| Crystal | Symmetry | System | Method | Calculated band gap [eV] |
|---|---|---|---|---|
| rhombohedral Ag3 Al1 (11-20) | R-3m, #166 | 5.8-Å-thick slab | PBEsol | 0.0 |
| tetragonal Si2 Ta1 Ti1 V2 | P4mm, #99 | - | optB86b-vdW | 0.0 |
| tetragonal Ga1 Nb1 O4 (110) | I4_1md, #109 | 7.0-Å-thick slab | r2SCAN | 3.4 |
| orthorhombic Cd2 Hg1 Se2 Te1 (100) | Imm2, #44 | 11.0-Å-thick slab | HSE06 | 1.5 |
| monoclinic O2 Ti5 (001) | C2/c, #15 | 5.4-Å-thick slab | PBEsol | 0.0 |
| tetragonal O6 Ti1 Zr2 (101) | P4_2/mnm, #136 | 8.5-Å-thick slab | HISS | 6.4 |
| rhombohedral Mg2 S4 Te1 Zn3 (11-20) | R3m, #160 | 5.9-Å-thick slab | HSE06 | 3.2 |
| rhombohedral Au1 Cu2 La1 | R3m, #160 | - | HSE06 | 0.0 |
| CrCu8 | I4/mmm | (100) surface, 7.6 Å film | HISS | 0.0 |
| monoclinic Al10 Cu1 Ni1 Ti2 | Pm, #6 | - | r2SCAN | 0.0 |
| tetragonal Cu1 Ni1 P2 Sr1 (100) | I-4m2, #119 | 10.0-Å-thick slab | HSE06 | 0.0 |
| Ag5Al2 | I4/mmm | - | HSEsol | 0.0 |
| monoclinic Ge4 La3 Pt2 (010) | C2/m, #12 | 4.3-Å-thick slab | HSE06 | 0.0 |
| monoclinic Na1 Ni1 O2 (010) | P2_1/c, #14 | 4.5-Å-thick slab | HSE06 | 0.7 |
| tetragonal Cr1 Cs4 Te4 (110) | I-42m, #121 | 21.2-Å-thick slab | BEEF-vdW | 0.5 |
| cubic Lu1 Po1 (110) | Fm-3m, #225 | 13.0-Å-thick slab | r2SCAN | 0.0 |
| Al4 Ir1 Rh1 | - | (010)-oriented film, roughly 7 angstroms thick, using the ordered phase's crystallographic axes | PBEsol+DMFT | 0.0 |
| V2CuGa | P21/m | (010) surface, 6.2 Å film | HISS | 0.0 |
| trigonal Ba1 S3 Sc2 (11-20) | P-3m1, #164 | 7.6-Å-thick slab | r2SCAN | 0.0 |
| C5 Hf4 V1 | - | (001)-oriented film, ~11 Å slab cut parallel to the {100} planes of the cubic parent structure | r2SCAN | 0.0 |
| Ag1 S2 Y1 | - | (001)-oriented film, around 12 Å in thickness, indices relative to the ordered structure's axes, outermost S exchanged for O | HSE06 | 1.8 |
| Ta5Sb4 | I4/m | - | PBEsol | 0.0 |
| Pd5Ag4 | I4/mmm | - | r2SCAN | 0.0 |
| monoclinic Pt1 S1 Se1 | Cm, #8 | 2D slab, 2 layers thick | rev-vdW-DF2 | 0.6 |